Calculated properties

DFT (PBE) predicts that VTi2HfO8 (Pmmm) has a volume per atom of 11 Å³/atom.
MACE-MPA-0 (machine-learned potential) predicts that NiCoFe2B4 (Pm) ((010) plane strained biaxially by +1%) has a volume per atom of 8 Å³/atom.
DFT (LDA) gives NiPtSi (F-43m) (remark: doubtful: the cell is unstable against strain in DFT) a C11 of 217.1 GPa, a C12 of 203.1 GPa and a C44 of -29.96 GPa.
rev-vdW-DF2 gives WMo3Te8 (Pmm2) a unit cell dimension a of 3.535 Å, a b-axis length of 14.07 Å, a lattice constant c of 6.124 Å, a ρ of 8.136 g/cm^3 and an average nearest-neighbor distance of 2.732 Å.
DFT (PBEsol) gives YPtBi (F-43m) a bulk modulus K of 99 GPa.
DFT (PBE) predicts that Ge2Sb2Te5 (P1) has a calculated electronic band gap of 0.0 eV. Experimentally, Ge2Sb2Te5 (amorphous) has an optical gap of 0.7 eV (approximate).
r²SCAN+D3(BJ)-ATM gives ZrNbCN (P4mm) (P4mm order with 17% unlike pairs) a formation energy of -1.2 eV/atom.
SevenNet-l3i5 (machine-learned potential) gives BAlAsSb (P3m1) a volume per atom of 21 Å³/atom.
DFT (PBE) gives MoZrLi2O6 (R3) (+1.5% shear deformation between [11-20] and [0001]) a calculated direct band gap of 2.722 eV.
DFT (PBE) predicts that Cs2ClBr (P4mm) ((001) plane strained biaxially by -1%) has an E(ε) − E(0) of 1.116 meV per atom and a mean in-plane normal stress in the tension-positive convention of -0.340 GPa.
DFT (LDA) predicts that Zn2SeS (P-4m2) has a calculated direct band gap of 1.600 eV.
DFT (PBE) gives rutile NiF2 (P4_2/mnm) a maximum local spin moment of 1.628 Bohr magnetons. As measured, NiF2 (P42/mnm) has an ordered moment of 2 μB (rutile, for Ni).